Computed values

We ran GGA-PBEsol on Ga3BN2As2 (P1) (remark: doubtful: it relaxed to a cell whose proportions differ from the given one's by over 8%) and found that its density of states within about 0.4 eV of the Fermi level is 0.077 states/eV per atom.

When NaBi2NbO6 (P21/c) is calculated with GGA-PBEsol, the shear modulus (Hill average) is 41.76 GPa, the Young's modulus (Hill average) is 107.5 GPa, the Poisson's ratio (Hill average) is 0.287, the longitudinal speed of sound in a polycrystal is 4.264 km/s and the transverse speed of sound in a polycrystal is 2.329 km/s.